Computed values

| Compound | Symmetry | Case | Method | Remark | Result |
|---|---|---|---|---|---|
| bare amorphous InGaZnO4 | - | surface O atom (bonded to Ga, and to C of the adsorbate; 0.3 Å below the adsorbate-free surface's top heavy atom) beside reacted CF2 (split into CF (on Ga and O) and F (on Ga and Zn)), coverage 0.86 per nm² | r2SCAN ΔSCF on r2SCAN+rVV10 geometries | its lab check passed, but had no case like this; one small patch, and a learned potential made the glass; other products may be lower | initial-state O 1s chemical shift referenced to the substrate signal 2.55 eV |
| the gas-phase reaction H2O + SiH(NH2)3 → H2 + Si(OH)(NH2)3 | - | second reactant: a molecular model of a hydride on nitride; surface modeled: silicon nitride | PW6B95-D3(BJ)//ωB97X-D3(BJ) | not checked against measurements | 298 K activation enthalpy for the singlet channel measured from the separated-reactant asymptote 117.1 kJ/mol |
| OCH3-functionalized α-cristobalite SiO2(101) (4.9 groups/nm²) | - | - | HSE06 ΔSCF on r2SCAN+rVV10 geometries | its lab check passed, but had no case like this | Si 2p3/2 core-level binding energy of an interior atom about 5 Å below the surface (relative to vacuum, calibrated against one experimental peak) 107.63 eV; O 1s core-level binding energy of an interior atom about 5 Å below the surface (relative to vacuum, calibrated against one experimental peak) 536.80 eV |
| MgCu4In | F-43m | r2SCAN structure | LAK | - | resistivity–mean free path product, constant-λ approximation 8.54 ×10⁻¹⁶ Ω m² |
| zinc-blende SiGe | F-43m | B on Ge's site next to P on Ge's site, an ordered alloy, charge 0, atom: P with 4 Si at 2.34 to 2.42 Å, part of the defect | r2SCAN ΔSCF | such values missed their lab check, which had only other elements; one k-point can split like atoms by about 0.3 eV | ΔE_B(P 2p) relative to P_Ge (q = +1) -0.34 eV; initial-state P 2p binding-energy shift with respect to the P_Ge defect with charge +1 -0.32 eV; final-state contribution to the P 2p core-level shift relative to P on the Ge site in charge state +1 -0.02 eV |
| amorphous In-Ga oxide (In:Ga = 1:1) | - | In atom (bonded to 6 O; 3.82 Å from the defect) at interstitial H (charge -1; as a hydroxyl; nearest metals Ga at 2.4 Å, Ga at 2.4 Å, Ga at 2.6 Å, In at 2.9 Å and In at 3.1 Å) | LAK on r2SCAN geometries | such values missed their lab check, which had only other elements; a learned potential made the glass; it may ionize in a larger cell; metals trap two of the electrons, and in HSE06 such forms are almost never as stable as charge +1; includes a lasting rearrangement of the glass | ¹¹⁵In quadrupolar coupling constant C_Q -352 MHz |
| Ru(0001) with 1 ML of H in fcc sites | - | F atom (in HF, which has no bond to the surface; bonded to H; donating an H bond to F) of reacted F2 (split into HF (with H from the slab, with no bond to the surface) and F (on Ru)), areal coverage of 0.99 per square nanometer | r2SCAN on r2SCAN+rVV10 geometries | other products may be lower | ground-state q_Bader(F) -0.86 e; F Bader charge (core-hole state, incl. hole charge) -0.08 e; ΔN_Bader of the adsorbate (core-hole state minus ground state, overestimates charge transfer) 0.23 |
| In-Zn-O in the amorphous phase (In:Zn at. ratio 1:3) | - | H atom (neighbours Zn at 1.71 Å (which has 3 O), In at 1.80 Å (5 O); nearest O at 2.51 and 2.54 Å; H at 2.09 Å) at an O vacancy holding two H (charge 0; as two H on metals; the missing O was bonded to 3 In and 1 Zn; nearest metals In at 2.1 Å, Zn at 2.1 Å, In at 2.2 Å, In at 2.6 Å and Zn at 2.9 Å) | HSE06 on r2SCAN geometries | such values missed their lab check, which had only other elements; a learned potential made the glass | ²H quadrupole coupling constant C_Q 0.073 MHz; quadrupolar asymmetry 0.25 |
| interstitially incorporated O2 molecule in amorphous gallium-zinc oxide (Ga:Zn molar ratio of 1:5) | - | cavity-adjacent site, triplet η¹-O2 on Zn when q = 0, r(Zn–O) = 2.40 Å, terminal O not metal-coordinated | DFT-HSE06 | a learned potential made the glass; not checked against measurements, and a related check on crystals missed; one site in one model | correlation energy U including structural relaxation 0.38 eV |
| polar o-HfO2 co-doped on the cation sublattice with In (3.12%) and Ta (3.12%) | - | no applied stress, one SQS realization with cell contents Hf30InTaO64 | r2SCAN+rVV10 | not checked against measurements | a-axis lattice constant 5.231 Å; cell length b 5.017 Å; c-axis lattice parameter 5.044 Å |
| cubic Rh | #225 | free-standing (110) nanofilm (thickness 0.67 nm), 5 layers of atoms, upper face decorated with ordered fluorine adatoms (9.8 nm⁻²), J ∥ [1-10], T = 300 K | PBEsol on rescaled r2SCAN geometries | not checked against measurements; functionals differ widely on its moments | G_ball/W 14.7 G₀/nm; ballistic conductance per unit cross-sectional area 1.70 ×10¹⁵ S/m²; area-normalized ballistic conductance relative to bulk 0.730; conductivity relative to bulk at the same constant relaxation time 0.437; fraction of the adsorbate-free film's ballistic conductance along the same lattice direction 0.913 |
| a bilayer of α-In2Se3-type Ga2Se3 (fourfold side up) on α-In2Se3-type Ga2Se3 (fourfold side down) in AbBcA CaBbC stacking | - | sites lettered from the bottom, anions in capitals | r2SCAN+rVV10 | not checked against measurements | calculated band gap E_g 1.3 eV |
| ZnO | - | complex of Mg at the Zn position and Al at the Zn position (Mg_Zn–Al_Zn), charge +1, atom: Mg with 4 O at 1.95 to 2.01 Å, part of the defect | r2SCAN ΔSCF | such values missed their lab check, which had only other elements; the frozen core may make Mg's shifts 10 to 20% too large | ΔE_B(Mg 2p) relative to Mg_Zn (q = 0) 0.61 eV; initial-state Mg 2p binding-energy shift with respect to the Mg_Zn defect with charge 0 0.58 eV; final-state contribution to the Mg 2p core-level shift relative to Mg on the Zn site in charge state 0 0.03 eV |
| C6* (chain) → 2 CCC* on Si-terminated Mo3Si(110) | - | chain-C6: a chain of bare carbon atoms | r2SCAN+rVV10//rev-vdW-DF2 | the same calculation in rev-vdW-DF2 missed its lab check; a much lower path may exist | reaction barrier measured from the adsorbed reactant 2.36 eV |
| amorphous Al2O3 film surface with an areal OH density of 7.2/nm² | - | reaction OH* + phenol → OPh* + H2O, cell footprint 1.11 nm² | ωB97M-V//r2SCAN+rVV10 | r2SCAN+rVV10 missed its lab check on barriers; one patch of a glass that a learned potential made; the slab has a lower form | saddle-point energy relative to the isolated reactants -0.43 eV |
| monoclinic HfO2 | #14 | S at the O position (S_O), charge +3, spin 1/2, on the O site with 3 Hf at a mean 2.08 Å, about C1 symmetry, nucleus: O with 1 S at 1.98 Å and 3 Hf at 2.12 to 2.20 Å, 1.98 Å from the atom with the most spin | r2SCAN on HSE06 geometries | this charge is never the stable one | ¹⁷O quadrupole coupling constant -4.86 MHz; atomic spin population (Voronoi partitioning) 0.141 electrons |